Nb5Fe (space group P4/mmm), +0.8% biaxial strain in the (001) plane / HISS / DOS near E_F (about ±0.2 eV) 0.745 states/eV per atom / spin polarization near E_F 11.94 % / maximum spin magnetic moment on a single atom 2.904 Bohr magnetons / energy relative to the unstrained structure 1.671 meV per atom / mean in-plane stress σ_∥ (positive = tensile) 1.804 GPa
Y₂LuAlO (space group No. 123) / hybrid DFT (HSE06) / DOS near E_F (about ±0.2 eV) 0.547 states/eV per atom / G_VRH 56.13 GPa / E_VRH 138.6 GPa / c11 156.1 GPa / c12 33.36 GPa / c13 56.94 GPa
Ba₂YZrO₆ (space group No. 12), +1.2% biaxial strain in the (001) plane / DFT-PBEsol / DOS near E_F (about ±0.2 eV) 1.067 states/eV per atom / energy relative to the unstrained structure 2.515 meV per atom / mean in-plane stress σ_∥ (positive = tensile) 2.171 GPa
SrCuSn (space group No. 194) / DFT-PBEsol / DOS near E_F (about ±0.2 eV) 0.906 states/eV per atom / G_VRH 19.54 GPa / E_VRH 51.52 GPa / c11 90.25 GPa / c12 53.29 GPa / c13 35.06 GPa
CaMgLa₂ (space group No. 25) / WC / DOS near E_F (about ±0.2 eV) 1.304 states/eV per atom / average v_F 2.812 10⁵ m/s
Co2Ge2Si (space group P-3m1) / r2SCAN-L / DOS near E_F (about ±0.2 eV) 0.496 states/eV per atom
VTiSn2C4 (space group P3m1), on the lattice of HfTiSn2C4 / optPBE-vdW / DOS near E_F (about ±0.2 eV) 0.442 states/eV per atom
RhPt₅ (space group No. 65), -3% biaxial strain in the (010) plane / TPSS / DOS near E_F (about ±0.2 eV) 1.796 states/eV per atom
Ta3Ti2CN4 (space group P-6m2) / DFT-PBEsol / DOS near E_F (about ±0.2 eV) 0.548 states/eV per atom / spin polarization near E_F 6.56 % / maximum spin magnetic moment on a single atom 0.115 Bohr magnetons
Sc₃Ir₂Ni (space group No. 65) / r2SCAN+rVV10 / DOS near E_F (about ±0.2 eV) 0.456 states/eV per atom
CaAgZnSi₂ (space group No. 119), +3% biaxial strain in the (001) plane / DFT (r2SCAN) / DOS near E_F (about ±0.2 eV) 0.210 states/eV per atom / mean in-plane stress σ_∥ (positive = tensile) 4.113 GPa
Au2AgPd3In2 (space group C222) / hybrid DFT (HSE06) / DOS near E_F (about ±0.2 eV) 0.281 states/eV per atom
Ti₂In (space group No. 194) / hybrid DFT (HSE06) / DOS near E_F (about ±0.2 eV) 0.621 states/eV per atom
TaS2 (space group R-3m), +4.5% shear strain between [11-20] and [1-100] / rev-vdW-DF2 / DOS near E_F (about ±0.2 eV) 0.503 states/eV per atom / average v_F 5.328 10⁵ m/s / energy relative to the unstrained structure 8.057 meV per atom / shear component of the stress tensor 2.982 GPa
Mg2Cu3S4Te (space group R3m) / r2SCAN-L / DOS near E_F (about ±0.2 eV) 0.683 states/eV per atom
LiHfCu₄ (space group No. 216) / DFT-PBEsol / DOS near E_F (about ±0.2 eV) 0.569 states/eV per atom / G_VRH 59.16 GPa / E_VRH 154.1 GPa / c11 190.6 GPa / c12 99.61 GPa / c44 70.54 GPa
Ag₅Cu₃ (space group No. 123) / DFT (r2SCAN) / DOS near E_F (about ±0.2 eV) 0.265 states/eV per atom
TiNb₂WN₄ (space group No. 156) / DFT-PBEsol / DOS near E_F (about ±0.2 eV) 0.286 states/eV per atom / G_VRH 221.4 GPa / E_VRH 544.8 GPa / c11 613.0 GPa / c12 218.5 GPa / c13 149.2 GPa
SrNiGa₃ (space group No. 107) / SCAN / DOS near E_F (about ±0.2 eV) 0.467 states/eV per atom
MnNi₂ (space group No. 227) / WC (remark: not the ground state) / DOS near E_F (about ±0.2 eV) 0.961 states/eV per atom / spin polarization near E_F -54.89 % / maximum spin magnetic moment on a single atom 3.712 Bohr magnetons
MoPt (space group Pmma), +1.2% shear strain between [010] and [001] / HISS / DOS near E_F (about ±0.2 eV) 0.331 states/eV per atom / average v_F 6.876 10⁵ m/s / energy relative to the unstrained structure 1.011 meV per atom / shear component of the stress tensor 1.827 GPa
TaVSiC3 (space group P3m1) / PBEsol+SOC / DOS near E_F (about ±0.2 eV) 0.541 states/eV per atom
V₂Au (space group No. 12), -2.4% uniaxial strain along [001] / WC / DOS near E_F (about ±0.2 eV) 1.002 states/eV per atom / energy relative to the unstrained structure 2.762 meV per atom / σ (uniaxial, tension positive) -2.418 GPa
YHfNi (space group No. 129) / DFT (r2SCAN) / DOS near E_F (about ±0.2 eV) 0.939 states/eV per atom / orientationally averaged unscreened plasma frequency 3.255 eV / bare in-plane plasma frequency ω_p,ab 3.343 eV / c-axis Drude plasma frequency 3.072 eV / orientation-averaged ρλ product 14.40 10⁻¹⁶ Ω m² / in-plane ρ_0 × λ (⊥ c) 13.94 10⁻¹⁶ Ω m²
MnIr₂ (space group No. 65), +3.6% uniaxial strain along [010] / hybrid DFT (HSE06) / DOS near E_F (about ±0.2 eV) 0.687 states/eV per atom / spin polarization near E_F 25.84 % / maximum spin magnetic moment on a single atom 4.093 Bohr magnetons / energy relative to the unstrained structure 13.38 meV per atom / σ (uniaxial, tension positive) 8.505 GPa
BaPdHgGa (space group R3m) / N12 / DOS near E_F (about ±0.2 eV) 0.589 states/eV per atom / average v_F 5.139 10⁵ m/s
NbPt2 (space group Immm), +2% uniaxial strain along [010] / r2SCAN+SOC / DOS near E_F (about ±0.2 eV) 0.525 states/eV per atom / average v_F 6.255 10⁵ m/s / energy relative to the unstrained structure 4.341 meV per atom / σ (uniaxial, tension positive) 4.340 GPa
Ga4Sb3P (space group P-43m), -4.5% uniaxial strain along [111] / DFT (r2SCAN) / DOS near E_F (about ±0.2 eV) 0.018 states/eV per atom / energy relative to the unstrained structure 19.48 meV per atom / σ (uniaxial, tension positive) -5.186 GPa
KSmSe₂ (space group No. 166) / DFT (LDA) / DOS near E_F (about ±0.2 eV) 3.099 states/eV per atom / average v_F 0.437 10⁵ m/s / spin polarization near E_F 99.98 % / maximum spin magnetic moment on a single atom 5.341 Bohr magnetons
B2 PdLi / BEEF-vdW / DOS near E_F (about ±0.2 eV) 0.283 states/eV per atom / average v_F 8.649 10⁵ m/s
Co₄Rh (space group No. 87), +2% biaxial strain in the (001) plane / DFT-PBEsol / DOS near E_F (about ±0.2 eV) 1.287 states/eV per atom / spin polarization near E_F -56.47 % / maximum spin magnetic moment on a single atom 1.767 Bohr magnetons
Ag₂GaAl₂ (space group No. 164) / optB88-vdW / DOS near E_F (about ±0.2 eV) 0.385 states/eV per atom